formula, symmetry, system, method, remark, result
orthorhombic W2Nb, "Cmcm, orthorhombic", (100) in-plane biaxial strain of -1.2%, PET-OMAD-S (machine-learned potential), without LO-TO splitting, highest zone-center phonon frequency 254 cm⁻¹
cubic Ca6ZrSe8, "Fm-3m, cubic", (001) in-plane biaxial strain of -2.25%, DD-r2SCANH, -, theoretical smallest direct gap 3.042 eV
LaInSe2, Pmn21, -, HISS, -, transverse speed of sound in a polycrystal 2.260 km/s; elastic Debye temperature 249.7 K
tetragonal Sc2AuIn, "P4/mmm, tetragonal", -, BLYP, doubtful, mean Fermi velocity 3.088 10⁵ m/s
ZnZr3Ti2, P4/mmm, -, WC, -, density of states within about 0.2 eV of the Fermi level 1.327 states/eV per atom
SnSiO4, I-4, -, N12, -, theoretical smallest direct gap 3.751 eV
monoclinic Ba2Ag5BiSe5S, "Cm, monoclinic", -, BEEF-vdW, -, volume 27 Å³ per atom
tetragonal HfTi3C2N2, "P4/mmm, tetragonal", -, PBEsol, -, resistivity at 300 K 20 μΩ cm
rhombohedral V4Mo, "R-3m, rhombohedral", external pressure of 16 GPa, r²SCAN, without LO-TO splitting, highest zone-center phonon frequency 296 cm⁻¹
CoN, F-43m, "-4.5% uniaxial strain along [110], other dimensions held", PBEsol+DMFT, -, largest lasting moment of a d shell in the paramagnet 0.238 μB; largest instantaneous moment of a d shell 1.608 μB; mass enhancement of the quasiparticles 1.401
rhombohedral KGdTe2, "R-3m, rhombohedral", "uniaxially strained by +1.6% along [0001], zero transverse strain", PBEsol, -, "largest spin moment on one atom 6.955 μB; energy relative to the unstrained cell 1.218 meV/atom; uniaxial stress, positive in tension 0.693 GPa"
monoclinic Li2ZnSiS2Se2, "C2, monoclinic", -, r2SCAN+SOC, -, theoretical smallest direct gap 2.840 eV